Calculated properties

Q: What does strained cells' stresses (r²SCAN) give for AgZnGaS3 (space group Cm)?
A: The longitudinal modulus M passed to AMSET is 106 GPa.

Task: estimate the DFT-r2SCAN result for Ca6Sn2NH (space group Fm-3m, No. 225) (temperature: 600, carriers: holes, doping: 19).
Answer: longitudinal modulus M passed to AMSET 100 GPa

Task: estimate the strained cells' stresses (r²SCAN+rVV10) result for PbSnGeTe3 (space group Cm, No. 8) (temperature: 600, bands: hse06, carriers: holes, doping: 19).
Answer: longitudinal modulus M passed to AMSET 57 GPa

Task: estimate the strained cells' stresses (r²SCAN+rVV10) result for MgSb2I2 (space group R3m, No. 160) (temperature: 600, bands: hse06, carriers: electrons, doping: 19).
Answer: longitudinal modulus M passed to AMSET 34 GPa

Q: What does DFT-r2SCAN give for Ag3Cu3V2Te8 (silver copper vanadium telluride) (space group R3m, No. 160) (temperature: 600, carriers: electrons, doping: 19)?
A: The longitudinal modulus M passed to AMSET is 43 GPa.

Task: estimate the strained cells' stresses (r²SCAN) result for Mg3Sb2 (space group P-3m1) (temperature: 900, bands: hse06, carriers: holes, doping: 19).
Answer: longitudinal modulus M passed to AMSET 72 GPa

Task: estimate the strained cells' stresses (r²SCAN+rVV10) result for Ag2MgSiSe4 (space group I-42m, No. 121).
Answer: longitudinal modulus M passed to AMSET 75 GPa

Task: estimate the strained cells' stresses (r²SCAN+rVV10) result for Mg6As3P (space group Ia-3, No. 206).
Answer: longitudinal modulus M passed to AMSET 99 GPa

Q: What does strained cells' stresses (r²SCAN) give for Ga2SbP (space group I-42d, No. 122) (temperature: 900, bands: hse06, carriers: electrons, doping: 19)?
A: The longitudinal modulus M passed to AMSET is 128 GPa.

Q: What does strained cells' stresses (r²SCAN) give for Te8S (space group C2, No. 5) (temperature: 600, bands: hse06, carriers: holes, doping: 19)?
A: The longitudinal modulus M passed to AMSET is 27 GPa.

Task: estimate the strained cells' stresses (r²SCAN+rVV10) result for Na2AuBi (space group Cmcm) (temperature: 600, bands: hse06, carriers: electrons, doping: 19).
Answer: longitudinal modulus M passed to AMSET 47 GPa

Task: estimate the strained cells' stresses (r²SCAN) result for Zn3TeS2 (space group Cc, No. 9).
Answer: longitudinal modulus M passed to AMSET 108 GPa

Q: What does strained cells' stresses (r²SCAN+rVV10) give for pyrite-type CdSe2 (space group Pa-3)?
A: The longitudinal modulus M passed to AMSET is 91 GPa.

Q: What does strained cells' stresses (r²SCAN+U) give for tungsten(VI) oxide (WO3) (space group P2_1/c, No. 14) (temperature: 900, bands: hse06, carriers: electrons, doping: 19)?
A: The longitudinal modulus M passed to AMSET is 115 GPa.

Task: estimate the strained cells' stresses (r²SCAN) result for Cu3Au3Nb2Te8 (copper gold niobium telluride) (space group R3m, No. 160) (temperature: 600, bands: hse06, carriers: holes, doping: 19).
Answer: longitudinal modulus M passed to AMSET 59 GPa

Task: estimate the strained cells' stresses (r²SCAN+rVV10) result for LaAsSe (space group Pnma) (temperature: 600, bands: hse06, carriers: electrons, doping: 19).
Answer: longitudinal modulus M passed to AMSET 122 GPa